We ran r2SCAN on Ba3CdNb2O9 [P-3c1, #165] and found that its formation energy is -2.97 eV/atom.

When InSe3 [P1, #1] is calculated with r2SCAN, the formation energy is -0.38 eV/atom.

We ran r2SCAN+rVV10 on Bi3InS6 [P21/m, #11] and found that its formation energy is -0.49 eV/atom.

We ran PBEsol on Fe5Ga2Si [R-3m, #166] and found that its formation energy is -0.22 eV/atom.

When Hf2Si [I4/mcm] is calculated with r2SCAN, the formation energy is -0.79 eV/atom. In the lab, it shows a formation enthalpy of -190 kJ/mol (298 K).

When ordered GeTe0.875S0.125 [R3m, #160] is calculated with r2SCAN+rVV10, the formation energy is -0.05 eV/atom.

When Hf2CoIn [C2/m, #12] is calculated with r2SCAN, the formation energy is -0.30 eV/atom.

When InSiSe3 [R-3, #148] is calculated with r2SCAN+rVV10, the formation energy is -0.62 eV/atom.

We ran r2SCAN on Cu2ZnSiTe2S2 [C2] and found that its formation energy is -0.41 eV/atom.

When DySF [P4/nmm] is calculated with r2SCAN+rVV10, the formation energy is -3.44 eV/atom.

When Sc11Mg9Rh4 [Cmmm] is calculated with r2SCAN, the formation energy is -0.38 eV/atom.

When Au2Cd3In [P3m1, #156] is calculated with r2SCAN, the formation energy is -0.14 eV/atom.